Computed values

With DFT (PBEsol), we obtain for CrTaCN (R3m, no. 160) a density of 10.99 g cm⁻³, an average nearest-neighbor distance ⟨dNN⟩ of 2.081 Å, an a-axis length of 3.064 Å, a lattice parameter c of 14.44 Å and a mean bond length between the Cr site and its 6 nearest neighbours of 2.116 Å.